CrFe2Rh [No. 139] was studied in PBEsol (remark: doubtful), where its formation energy equals 0.0 eV/atom.